Computed values

With r2SCAN+rVV10, we obtain for HfSSe(Se-Hf-S)/HfSe2 on sliding AbC AbC → AbC BcA, HfSSe on top and its atoms listed from the bottom (sites lettered from the bottom, anions in capitals, strained to a common lattice) (remark: not checked against measurements) an a of 3.716 Å, a biaxial strain Δa/a0 of the HfSe2 sheet of -0.85 %, a (a − a0)/a0 of the HfSSe (Se-Hf-S from the bottom) layer under biaxial strain of 0.81 %, an absolute electrostatic potential step across an isolated HfSSe layer on this lattice of 0.069 V, a change in the electrostatic potential step (top vacuum minus bottom vacuum) of -0.5 mV and a switchable 2D polarization (half the absolute change in out-of-plane dipole moment per unit area) of 0.002 pC/m. Calculations on cyclo[C(CF3)CHC(CF3)OSiO]* → SiOC(CF3)(CHC(CF3)(O))* over the (111)-oriented Cu surface with RPBE//rev-vdW-DF2 (remark: not checked against measurements) yield a ΔEr (each adsorbed species calculated separately) of 1.82 eV. With rev-vdW-DF2, we obtain for SiHCl3* → SiCl3* + H* on Cl-precovered, Si-terminated NiSi2(111) (8.7 Cl/nm²) (1.15 nm² cell) (remark: this method missed its lab check on clean surfaces' barriers; the surface itself rearranges; the barrier may be too high, as the path starts above the reactants' lowest state; the layer rearranges into a higher form than its reference, and a lower one may exist) an activation barrier relative to the adsorbed reactant of 2.63 eV. With r2SCAN, we obtain for hafnium diboride [P6/mmm] (AlB2-type structure, in shear on (0001) along [1-100], other stresses relaxed) a modulus of rigidity at low strain of 273 GPa. Calculations on Mg on Al's site next to N on O's site in alpha-Al2O3 [R-3c] (charge +1, spin 1/2, about C1 symmetry, nucleus: Al with 5 O at 1.86 to 1.96 Å and 1 N at 2.06 Å, 2.06 Å from the atom with the most spin) with DD-PBE0 on HSE06 geometries yield a ²⁷Al quadrupolar coupling constant of 4.39 MHz and an atomic spin population (Voronoi partitioning) of -0.002 electrons. Calculations on a Si dangling bond with threefold C back-bonding near the nitrided SiO2/4H-SiC interfaces on the polar c-plane faces (0.7 Å into the 4H-SiC from interface 1, the Si face, (0001), of 4H-SiC against nitrided SiO2, total charge 0, reaction: Si-H + NH3 → Si-NH2 + H2) with HISS (remark: one path at one site in one model; an end point may not be fully relaxed; the path dips below its start; not checked against measurements) yield a forward activation energy of 0.72 eV and a ΔE = E_final − E_initial of 0.39 eV. With RPBE//r2SCAN+rVV10, we obtain for the reaction Cu(CNCH3)2* + 2 Cl* → Cu vacancy + CuCl2(CNCH3)2(g) at a top Cu atom (originally bonded to 4 Cl) on CuCl2(001) (1.67 nm² cell) (remark: not checked against measurements; a lower magnetic state may exist; a state may be metastable; another spin state is close in energy; its electronic state is in doubt) a desorption energy of the volatile etch product of -0.04 eV. With rev-vdW-DF2, we obtain for HCOOH* → HCO* + OH* on Mo(321) precovered with 5.4 I atoms/nm² (1.11 nm² cell) (remark: the layer rearranges into a higher form than its reference, and a lower one may exist) a length of the breaking C-O bond in the transition state of 1.75 Å, a rigid-slab imaginary frequency at the first-order saddle point, given as a positive number of 385 cm-1, a transition-state net Bader charge of the adsorbate of -1.16 e and a zero-point vibrational energy correction to the forward reaction barrier of -0.04 eV. Calculations on an Ir interstitial defect in gallium nitride (charge +3, atom: N with 4 Ga at 2.00 to 2.07 Å and 1 Ir at 2.22 Å, 2.2 Å from the defect) with r2SCAN yield a net Bader charge on N in the ground state of -1.50 e and a shift in the QTAIM atomic charge of N from its value in the defect-free crystal of 0.11 e. With r2SCAN+rVV10, we obtain for tetragonal Hf0.5Zr0.5O2:Sc,P (P42/nmc, 6.25% Sc and 6.25% P relative to all cations) (stress-free, one quasi-random Hf14Zr14Sc2P2O64 cell) (remark: not checked against measurements; the tetragonal cell is distorted, and is tetragonal only on average) a shortest lattice parameter of the pseudocubic cell of 5.059 Å, a pseudocubic lattice parameter bpc, with apc ≤ bpc ≤ cpc of 5.084 Å and a pseudocubic long-axis length of 5.180 Å. Calculations on interstitial O (O_i) diffusion in vanadium carbide [Fm-3m] (at rest O takes a site of C and pushes that atom out) with RPBE + harmonic transition-state theory on rescaled r2SCAN geometries and vibrations (remark: not checked against measurements; run without spin, though r2SCAN would give the crystal moments; a lower path may have been missed; most of the impurity would be trapped at vacancies, so a measured diffusivity would be lower) yield a log10 diffusivity (m²/s, T = 100 °C) of -54.6, a log10 diffusivity (m²/s, T = 400 °C) of -33.3, a log10 diffusivity (m²/s, T = 800 °C) of -23.5, an activation energy for diffusion from the Arrhenius slope at 400 °C of 3.54 eV and a log10 D0 (D0 in m²/s, T = 400 °C) of -6.8. With r2SCAN, we obtain for a vacant Ga site paired with antisite Zn on the Ga sublattice in IGZO [P2/m] (with its cations ordered, net spin 0 μB at charge -2 and 1 μB at charge -3, in a metastable form at charge -2) (remark: one charge is never the lowest (negative U); may be a broken-symmetry spin state; the pair isn't bound at some charges; such values missed their lab check) a PL band width W(0 K) for hole capture by the -3 state of 0.34 eV. Calculations on polar orthorhombic (Pca21) ZrO2 with Ge on 3.12% of the cation sites and Ti on 3.12% of the cation sites (stress-free, one quasi-random Zr30GeTiO64 cell, uniform polarization reversal with oxygen crossing the cation planes, through Pbcm) with HSE06 on r2SCAN+rVV10 geometries yield a theoretical band gap (at the transition state) of 4.8 eV. Calculations on Ir diffusing by the vacancy mechanism in titanium disilicide [Fddd] (on Ti's site, paired with a vacancy of Ti, axes a < b < c) with PBEsol on r2SCAN geometries (remark: not checked against measurements; an upper bound; activation energies built on it missed their lab check) yield a migration energy along [1-10] of 4.26 eV, an upper bound on the migration barrier for three-dimensional diffusion of 4.39 eV and an energy of the highest solute–vacancy exchange transition state above the lowest-energy solute–vacancy pair of 4.26 eV. With HSE06, we obtain for N on O's site next to a vacancy of O in cubic Y2O3 [Ia-3] (charge 0, spin 1/2, about C1 symmetry, nucleus: N with 4 Y at 2.20 to 2.28 Å, part of the defect, 4.51 Å from the atom with the most spin) a nitrogen-14 hyperfine interaction tensor eigenvalue closest to zero of 2.30 MHz, an intermediate-magnitude principal value of the ¹⁴N hyperfine tensor of 2.42 MHz, a principal ¹⁴N hyperfine coupling constant of largest magnitude of 5.89 MHz and a core-polarization contribution to the ¹⁴N isotropic hyperfine coupling constant of -0.97 MHz. Calculations on a Sn-for-In substitution paired with a C-for-O substitution in bixbyite indium oxide (charge 0, spin 1/2, on the In site with 6 O at a mean 2.18 Å, about C1 symmetry, nucleus: In with 5 O at 2.14 to 2.43 Å and 1 C at 2.18 Å, 2.18 Å from the atom with the most spin) with HSE06 yield a ¹¹⁵In nuclear quadrupole coupling constant of -265 MHz, an EFG asymmetry parameter η of 0.27, an atomic spin population (Voronoi partitioning) of -0.001 electrons, a s-projected spin magnetization within the atom's PAW sphere of -0.008 electrons, a net p-electron spin within the atom's projector augmented-wave sphere of -0.003 electrons and a d-orbital spin population in the atom's PAW sphere of 0.004 electrons.